r²SCAN+rVV10 on rev-vdW-DF2 geometries predicts that an ordered monolayer of the carboxylic acid C7H5F9O2 (R-COOH → RCOO* + ½ H2, R = 1H,1H,2H,2H-perfluorohexyl) on Ag(111) (clean surface) (molecules packed at 2.78 per nm², 1 to a cell) (remark: not checked against measurements) has a reaction energy per molecule (from the uncoated surface and the gas, negative if favourable) of -0.91 eV and a work function of the uncoated surface of 4.53 eV.
BEEF-vdW on rev-vdW-DF2 geometries gives an ordered monolayer of the sulfonic acid C4H10O3S (R-SO3H → RSO3* + ½ H2, R = butyl) on bare (110) surface of RuAl (molecules packed at 3.99 per nm², 1 to a cell) (remark: not checked against measurements; r2SCAN+rVV10's magnetism here may be an artefact) a reaction energy per molecule (from the uncoated surface and the gas, negative if favourable) of -1.58 eV and a work function of the uncoated surface of 4.91 eV.
r²SCAN+rVV10 on rev-vdW-DF2 geometries predicts that an ordered monolayer of the thiol C18H38S (R-SH → RS* + ½ H2, R = octadecyl) on bare Cu(110) (3.72 molecules per nm², 1 per cell) (remark: not checked against measurements; without the metal adatoms that real thiolates bind; a thicker slab binds a little more weakly) has a reaction energy per molecule (from the uncoated surface and the gas, negative if favourable) of -3.13 eV.
r²SCAN+rVV10 on rev-vdW-DF2 geometries gives an ordered monolayer of the amine C4H11N (R-NH2 → RNH2*, R = butyl) on Pt(111) (clean surface) (molecules packed at 5 per nm², 1 to a cell) (remark: not checked against measurements) a reaction energy per molecule (from the uncoated surface and the gas, negative if favourable) of -1.37 eV and a work function of the uncoated surface of 5.84 eV.
optB88-vdW on rev-vdW-DF2 geometries predicts that an ordered monolayer of the thiol C6H5F9S (R-SH → RS* + H*, R = 1H,1H,2H,2H-perfluorohexyl, H* on a surface anion) on bare monoclinic HfO2(001) (1.9 molecules per nm², 1 per cell) (remark: not checked against measurements; the surface may rebuild to a lower form; includes a rearrangement of the surface) has a reaction energy per molecule (from the uncoated surface and the gas, negative if favourable) of -2.50 eV.
rev-vdW-DF2 gives an ordered monolayer of the phosphonic acid C11H23O3P (R-PO(OH)2 → RPO3H* + H*, R = undec-10-enyl, H* on a surface anion) on bare (10-10) surface of AlN (molecules packed at 3.24 per nm², 1 to a cell) (remark: not checked against measurements; protons moved, so the layer isn't quite the equation's product) a reaction energy per molecule (from the uncoated surface and the gas, negative if favourable) of -7.27 eV and a reaction energy per area (from the uncoated surface and the gas, negative if favourable) of -23.5 eV/nm².
rev-vdW-DF2 predicts that an ordered monolayer of the thiol C12H23F3S (R-SH → RS* + ½ H2, R = 12,12,12-trifluorododecyl) on bare (110) surface of NiAl (molecules packed at 4.33 per nm², 1 to a cell) (remark: not checked against measurements) has a reaction energy per molecule (from the uncoated surface and the gas, negative if favourable) of -2.12 eV, a reaction energy per area (from the uncoated surface and the gas, negative if favourable) of -9.2 eV/nm² and a work function of the uncoated surface of 4.95 eV.
BEEF-vdW on rev-vdW-DF2 geometries predicts that an ordered monolayer of the alcohol C8H18O (R-OH → RO* + ½ H2, R = octyl) on Ni(111) (clean surface) (molecules packed at 5.5 per nm², 2 to a cell) (remark: not checked against measurements) has a reaction energy per molecule (from the uncoated surface and the gas, negative if favourable) of -0.52 eV and a work function of the uncoated surface of 5.28 eV.
rev-vdW-DF2 predicts that an ordered monolayer of the aminosilane C12H29NSi (O-H* + R-SiMe2(NMe2) → O-SiMe2R* + HNMe2, R = octyl) on hydroxylated α-Al2O3(1-102) (terminal OH: 4.1 per nm², bridging OH: 4.1 per nm²) (molecules packed at 2.05 per nm², 1 to a cell) (remark: not checked against measurements) has a reaction energy per molecule (from the uncoated surface and the gas, negative if favourable) of -1.45 eV and a reaction energy per area (from the uncoated surface and the gas, negative if favourable) of -3.0 eV/nm².
r²SCAN+rVV10 on rev-vdW-DF2 geometries gives an ordered monolayer of the carboxylic acid C13H26O2 (R-COOH → RCOO* + H*, R = dodecyl, H* on a surface anion) on bare hexagonal La2O3(0001) (2.99 molecules per nm², 2 per cell) (remark: not checked against measurements; includes a rearrangement of the surface) a reaction energy per molecule (from the uncoated surface and the gas, negative if favourable) of -2.97 eV.
rev-vdW-DF2 predicts that an ordered monolayer of the thiol C12H10S (R-SH → RS* + H*, R = biphenyl-4-yl, H* on a surface anion) on rutile SnO2, clean (110) surface (molecules packed at 3.11 per nm², 2 to a cell) (remark: not checked against measurements; sensitive to the slab's thickness) has a reaction energy per molecule (from the uncoated surface and the gas, negative if favourable) of -2.34 eV and a reaction energy per area (from the uncoated surface and the gas, negative if favourable) of -7.3 eV/nm².
r²SCAN+rVV10 on rev-vdW-DF2 geometries predicts that an ordered monolayer of the alcohol C12H26O (R-OH → RO* + H*, R = dodecyl, H* on a surface anion) on pristine (10-10) surface of wurtzite ZnO (molecules packed at 4.47 per nm², 3 to a cell) (remark: not checked against measurements; protons moved, so the layer isn't quite the equation's product) has a reaction energy per molecule (from the uncoated surface and the gas, negative if favourable) of -2.40 eV.
rev-vdW-DF2 gives an ordered monolayer of the thiol C4H10S (R-SH → RS* + H*, R = butyl, H* on a surface anion) on bare tetragonal SrTiO3(001), TiO2-ended (molecules packed at 3.3 per nm², 1 to a cell) (remark: not checked against measurements) a reaction energy per molecule (from the uncoated surface and the gas, negative if favourable) of -1.29 eV and a reaction energy per area (from the uncoated surface and the gas, negative if favourable) of -4.3 eV/nm².
rev-vdW-DF2 gives an ordered monolayer of the phosphonic acid C11H25O4P (R-PO(OH)2 → RPO3H* + ½ H2, R = 11-hydroxyundecyl) on Ir(111) (clean surface) (molecules packed at 5.24 per nm², 1 to a cell) (remark: not checked against measurements; a thicker slab probably binds a little more strongly) a reaction energy per molecule (from the uncoated surface and the gas, negative if favourable) of -2.09 eV and a reaction energy per area (from the uncoated surface and the gas, negative if favourable) of -10.9 eV/nm².
optB88-vdW on rev-vdW-DF2 geometries predicts that an ordered monolayer of the carboxylic acid C12H22O2 (R-COOH → RCOO* + H*, R = undec-10-enyl, H* on a surface anion) on bare monoclinic ZrO2(-111) (4.51 molecules per nm², 2 per cell) (remark: not checked against measurements) has a reaction energy per molecule (from the uncoated surface and the gas, negative if favourable) of -3.16 eV.
optB88-vdW on rev-vdW-DF2 geometries gives an ordered monolayer of the alcohol C8H18O (R-OH → RO* + H*, R = octyl, H* on a surface anion) on bare (100) surface of MgO (molecules packed at 3.25 per nm², 2 to a cell) (remark: not checked against measurements; protons moved, so the layer isn't quite the equation's product) a reaction energy per molecule (from the uncoated surface and the gas, negative if favourable) of -1.61 eV.
r²SCAN+rVV10 on rev-vdW-DF2 geometries predicts that an ordered monolayer of C6H6O (R-OH → RO* + H*, R = phenyl, H* on a surface anion) on uncoated beta-Ga2O3(010) (molecules packed at 2.91 per nm², 2 to a cell) (remark: not checked against measurements; the uncoated surface has a lower, rebuilt form) has a reaction energy per molecule (from the uncoated surface and the gas, negative if favourable) of -2.52 eV.
BEEF-vdW on rev-vdW-DF2 geometries predicts that an ordered monolayer of the phosphonic acid C11H23O3P (R-PO(OH)2 → RPO3H* + ½ H2, R = undec-10-enyl) on Al(111) (clean surface) (molecules packed at 4.84 per nm², 1 to a cell) (remark: not checked against measurements; a thicker slab binds a little more weakly) has a reaction energy per molecule (from the uncoated surface and the gas, negative if favourable) of -2.69 eV.
BEEF-vdW on rev-vdW-DF2 geometries gives an ordered monolayer of C6H6O (R-OH → RO* + ½ H2, R = phenyl) on bare TiN(100) (4.48 molecules per nm², 2 per cell) (remark: not checked against measurements) a reaction energy per molecule (from the uncoated surface and the gas, negative if favourable) of -1.41 eV and a work function of the uncoated surface of 3.14 eV.
BEEF-vdW on rev-vdW-DF2 geometries predicts that an ordered monolayer of the phosphonic acid C4H11O3P (R-PO(OH)2 → RPO3H* + ½ H2, R = butyl) on Nb(110) (clean surface) (molecules packed at 4.34 per nm², 1 to a cell) (remark: not checked against measurements) has a reaction energy per molecule (from the uncoated surface and the gas, negative if favourable) of -2.82 eV and a work function of the uncoated surface of 4.68 eV.
optB88-vdW on rev-vdW-DF2 geometries predicts that an ordered monolayer of the phosphonic acid C18H39O3P (R-PO(OH)2 → RPO3H* + ½ H2, R = octadecyl) on Co(0001) (clean surface) (molecules packed at 3.17 per nm², 1 to a cell) (remark: not checked against measurements) has a reaction energy per molecule (from the uncoated surface and the gas, negative if favourable) of -3.85 eV.
optB88-vdW on rev-vdW-DF2 geometries predicts that an ordered monolayer of the silanetriol C6H8O3Si (O-H* + R-Si(OH)3 → O-Si(OH)2R* + H2O, R = phenyl) on OH-saturated 4H-SiC(0001), each outermost Si carrying one OH (molecules packed at 4.88 per nm², 2 to a cell) (remark: not checked against measurements; on the hexagonally stacked one of this polytype's two terraces; the silanes aren't cross-linked) has a reaction energy per molecule (from the uncoated surface and the gas, negative if favourable) of 0.09 eV.
optB88-vdW on rev-vdW-DF2 geometries gives an ordered monolayer of the thiol C6HF5S (R-SH → RS* + H*, R = pentafluorophenyl, H* on a surface anion) on bare (10-10) surface of GaN (molecules packed at 2.43 per nm², 2 to a cell) (remark: not checked against measurements) a reaction energy per molecule (from the uncoated surface and the gas, negative if favourable) of -3.34 eV.
rev-vdW-DF2 predicts that an ordered monolayer of the thiol C6H6S (R-SH → RS* + ½ H2, R = phenyl) on Ti(0001) (clean surface) (molecules packed at 3.85 per nm², 2 to a cell) (remark: not checked against measurements; r2SCAN+rVV10's magnetism here may be an artefact; a ring has leant over, and binds through its carbons; a packing with broken molecules is lower, so the layer may not last; without spin, though the layer may be magnetic) has a reaction energy per molecule (from the uncoated surface and the gas, negative if favourable) of -4.16 eV and a reaction energy per area (from the uncoated surface and the gas, negative if favourable) of -16.0 eV/nm².